First-principles data

Crystal  Space group  Case  Functional  Remark  Result
Cs3InF4  R3m  -  PBE0  -  computed E_g^dir 5.250 eV
W3Ti5CN3  Imm2  -  MGGAC  -  computed band gap 0.00 eV
TiRu4In  F-43m  -  r²SCAN+rVV10  -  average DOS within approximately ±0.2 eV of the Fermi level 1.052 states/eV per atom
WHfN2  P-6  +1.6% (10-10) biaxial strain, out-of-plane dimension fixed  MS1  -  computed band gap 0.00 eV
CuTa  R-3m  -  HSE06 hybrid DFT  doubtful: it includes the strain energy of another functional's geometry  relative energy E_rel vs. the CsCl-type polymorph 107.8 meV per atom
V2FeS4  C2/m  -  DFT-LDA  doubtful: it includes the strain energy of another functional's geometry  ΔE_f -1.09 eV/atom
Pt3Cu3Al2  Pmmm  -  DFT (PBEsol)  without LO-TO splitting  highest optical phonon frequency at Γ 339 cm^-1
C10H6S2  P-1  under 0.5 GPa  r²SCAN+D3(BJ)  doubtful  hole conductivity effective mass (directional harmonic mean) 2.850 m₀
GaB4P4Sb  Imm2  -  HSE06 hybrid DFT  doubtful  computed E_g^dir 0.397 eV
Ga6InAs7  R3m  -  HSE06 hybrid DFT  -  a 4.052 Å; c-axis length 69.63 Å; ρ_calc 5.321 g/cm^3; mean nearest-neighbour (NN) spacing 2.465 Å; d_min(As–first shell) 2.445 Å; longest As bond length in the first coordination shell 2.632 Å
Zr12Cu3Ni  I4/mmm  -  MACE-MPA-0 (machine-learned potential)  -  bulk modulus B_0 102 GPa
GaSr3  P4/mmm  -  DFT-LDA  -  computed band gap 0.00 eV
V7Co  I4/mmm  -  HSE06 hybrid DFT  -  lowest zone-center optical phonon frequency (negative if imaginary) 135.6 cm^-1
La3Y3P2As4  C2  -  DFT (PBEsol)  -  average DOS within approximately ±0.4 eV of the Fermi level 0.166 states/eV per atom
YGe3  Cmcm  under 8 GPa  r2SCAN meta-GGA  -  average volume per atom 19.0 Å^3/atom
Zr2Ta3NbN2  P4mm  -  PBEsol+SOC  doubtful: it includes the strain energy of another functional's geometry  ΔE_f -0.93 eV/atom
Ga5N2PSb2  R3m  under 5 GPa  r2SCAN meta-GGA  -  average DOS within approximately ±0.2 eV of the Fermi level 0.144 states/eV per atom
AlGa4N2As3  R3m  under 15 GPa  r2SCAN meta-GGA  -  volumetric change -11.42 %
Ru5Co4Nb  P4/mmm  -  r2SCAN meta-GGA  -  average DOS within approximately ±0.2 eV of the Fermi level 1.165 states/eV per atom; spin polarization near the Fermi level -4.67 %; largest single-site spin moment (m_max) 1.488 μ_B
FeSi2  Fm-3m  +1% biaxial strain in the (111) plane  MS2  -  average DOS within approximately ±0.2 eV of the Fermi level 0.882 states/eV per atom; mean carrier speed at the Fermi energy 4.091 10⁵ m/s
Cs2CaMn2Te4  C2/m  -  r2SCAN meta-GGA  -  largest single-site spin moment (m_max) 4.311 μ_B
CrSnInCl6  P3  -  DFT-LDA  doubtful  hole conductivity effective mass (directional harmonic mean) 2.374 m₀
NbTiAs  P4/nmm  -  HSE06 hybrid DFT  -  ΔE_f -0.59 eV/atom
RuZrSi  P-62m  -  DFT (PBEsol)  -  ΔE_f -0.99 eV/atom